Computed values

Ta incorporated on the Hf sublattice (Ta(Hf)) in ferroelectric orthorhombic HfO2 (charge -2, spin 1/2, about C1 symmetry, nucleus: O with 1 Ta at 2.06 Å and 2 Hf at 2.12 to 2.13 Å, 2.06 Å from the atom with the most spin) was studied in r2SCAN on HSE06 geometries (remark: this charge is never the stable one; the electron may be partly the host's own; in a test radical the isotropic part was over 25% off the all-electron value), where its ¹⁷O A_iso equals -4.74 MHz and its electron–nuclear dipolar coupling constant T for ¹⁷O (A∥ = A_iso + 2T) equals -3.88 MHz. Within DD-PBE0 on HSE06 geometries, Au incorporated on the Al sublattice (Au(Al)) in α-Al2O3 in R-3c (charge +1, spin 1/2, about C1 symmetry, nucleus: O with 3 Al at 1.91 to 2.08 Å and 1 Au at 2.01 Å, 2.01 Å from the atom with the most spin) is found to have a ¹⁷O A_iso of -16.1 MHz, an electron–nuclear dipolar coupling constant T for ¹⁷O (A∥ = A_iso + 2T) of -7.13 MHz, a ¹⁷O CQ of -6.99 MHz and an atomic spin population (Voronoi partitioning) of 0.035 electrons. Within hybrid DFT (HSE06), the complex formed by La incorporated on the Zr sublattice and La incorporated on the Zr sublattice (La(Zr)–La(Zr)) in ordered Hf0.5Zr0.5O2 in Pc (polar orthorhombic phase, Hf and Zr in alternate (001) planes, charge -1, spin 1/2, about C1 symmetry, nucleus: O with 1 O at 2.06 Å, 2 Hf at 2.17 to 2.36 Å and 2 Zr at 2.23 to 2.27 Å, 2.06 Å from the atom with the most spin) (remark: this charge is never the stable one) is found to have a ¹⁷O A_iso of -77.7 MHz, an electron–nuclear dipolar coupling constant T for ¹⁷O (A∥ = A_iso + 2T) of -66.1 MHz, a ¹⁷O CQ of -6.35 MHz, a quadrupole asymmetry parameter of 0.22, an atomic spin population (Voronoi partitioning) of 0.404 electrons and an atomic s spin population ρs (PAW sphere) of 0.012 electrons. The complex formed by Ta incorporated on the Zr sublattice and H in an interstitial position (Ta(Zr)–H(i)) in baddeleyite (ZrO2) (charge -1, spin 1/2, about C1 symmetry, nucleus: O with 2 Zr at 2.03 to 2.16 Å and 1 Ta at 2.07 Å, 2.07 Å from the atom with the most spin) was studied in r2SCAN on HSE06 geometries (remark: in a test radical the isotropic part was over 25% off the all-electron value), where its ¹⁷O A_iso equals 2.32 MHz and its electron–nuclear dipolar coupling constant T for ¹⁷O (A∥ = A_iso + 2T) equals -1.76 MHz.